Crystal  Case  Functional  Remark  Result
a bilayer of SnSSe (Se-Sn-S from the bottom) on ZrS2 midway between AbC AcB and AbC BaC stacking  sites lettered from the bottom, anions in capitals, strained to a common lattice  rev-vdW-DF2  not checked against measurements; sensitive to the choice of valence shells  energy measured from that of the AbC AcB stacking sequence 20.83 meV per unit cell; interlayer distance between facing atomic planes 3.122 Å
SnSSe (Se/Sn/S, bottom to top) atop monolayer SnSe2, AbC BaC stacking  stacking listed bottom to top, anions in uppercase, layers strained to a common in-plane lattice constant  r2SCAN+rVV10  not checked against measurements  energy measured from that of the AbC AcB stacking sequence 4.42 meV per unit cell; interlayer distance between facing atomic planes 3.159 Å; potential step ΔV (upper minus lower vacuum) -309.0 mV; rigid-layer shear (C) mode frequency 15.8 cm⁻¹; out-of-plane rigid-layer mode frequency 26.9 cm⁻¹; net electron gain of the top layer from the bottom layer 0.13 ×10¹² cm⁻²
ZrSSe (Se/Zr/S, bottom to top) atop monolayer ZrSe2, AbC BaC stacking  stacking listed bottom to top, anions in uppercase, layers strained to a common in-plane lattice constant  HSE06-D3(BJ) on r2SCAN+rVV10 geometries  not checked against measurements; sensitive to the layer spacing, which this method didn't relax  energy measured from that of the AbC AcB stacking sequence 2.21 meV per unit cell
heterobilayer of PtSSe atop HfS2 obtained from AbC CbA stacking by shifting the upper layer 5/12 of the cell's long diagonal, Se-Pt-S from the bottom  in-plane positions lettered from the bottom up, anions as capitals, layers strained to match, AbC AcB corresponds to 1/3  r2SCAN+rVV10  not checked against measurements  energy measured from that of the AbC AcB stacking sequence 10.00 meV per unit cell; interlayer distance between facing atomic planes 3.174 Å; potential step ΔV (upper minus lower vacuum) -725.5 mV